DFT results

HSE06+D3 run on InCl2Br (C2/m) finished: average volume per atom = 29 A^3/atom
HSE run on Na3In3SeS5 (P31m) finished: average volume per atom = 22 A^3/atom